Computed values

r2SCAN run on Zr3TlN(100) (Pm-3m, cubic) finished: surface energy γ = 1.40 J m-2
r2SCAN run on C15 ZrZn2 (Fd-3m), (210) surface finished: surface energy γ = 1.82 J m-2
r2SCAN run on Y4Pd3Ga16 (P4/mmm), (102) surface finished: surface energy γ = 1.09 J m-2
r2SCAN run on Cd2SnGeP4(121) (I-4, tetragonal) finished: surface energy γ = 0.76 J m-2
r2SCAN run on MnPd4Au3(213) (I4/mmm, tetragonal) finished: surface energy γ = 1.46 J m-2
r²SCAN+rVV10 run on Cd3Te2S(22-1) (Cc, monoclinic) finished: surface energy γ = 0.52 J m-2
r2SCAN run on Cu2MnAlSe4(110) (I-4, tetragonal) finished: surface energy γ = 0.49 J m-2
r²SCAN+rVV10 run on Ba3(BO3)P(10-12) (P6_3/mmc, hexagonal) finished: surface energy γ = 0.80 J m-2
r²SCAN+rVV10 run on Cu2ZnGeTe4 (I-4), (114) surface finished: surface energy γ = 0.58 J m-2
r2SCAN run on Ca4YO(BO3)3 (yttrium calcium oxoborate) (Cm, monoclinic), (010) facet finished: surface energy γ = 2.22 J m-2
r2SCAN run on Zn2Sn2SbP3 (P2221), (001) surface (remark: may be polar) finished: surface energy γ = 0.84 J m-2
r²SCAN+rVV10 run on Zn3InAlSe6(01-12) (R3, rhombohedral) finished: surface energy γ = 0.56 J m-2
r2SCAN run on Hf2Ta2C3(101) (C2/m, monoclinic) finished: surface energy γ = 2.33 J m-2
r2SCAN run on Ag2HfIn(311) (Fm-3m, cubic) finished: surface energy γ = 1.30 J m-2
r2SCAN run on Fe8Zn(310) (I4/mmm, tetragonal) finished: surface energy γ = 2.32 J m-2
r²SCAN+rVV10 run on InBrF2(001) (C2/m, monoclinic) finished: surface energy γ = 0.08 J m-2
r2SCAN run on NbSbO5(110) (Cc, monoclinic) finished: surface energy γ = 0.79 J m-2
r2SCAN run on Ta2B (ditantalum boride) (I4/mcm, tetragonal), (321) facet finished: surface energy γ = 3.46 J m-2
r²SCAN+rVV10 run on NaErTi2O6(210) (Pmn2_1, orthorhombic) finished: surface energy γ = 1.43 J m-2
r²SCAN+rVV10 run on Cu2MgSiTe3S(010) (Cm, monoclinic) finished: surface energy γ = 0.63 J m-2
r2SCAN run on Li2CuIn(110) (F-43m, cubic) finished: surface energy γ = 0.87 J m-2
r2SCAN run on galena (PbS) (Fm-3m), (100) surface finished: surface energy γ = 0.25 J m-2
r2SCAN run on Er3TlS (Pnma), (110) surface finished: surface energy γ = 1.11 J m-2
r2SCAN run on Ni7PdSi8(010) (P-1, triclinic), no spin finished: surface energy γ = 1.81 J m-2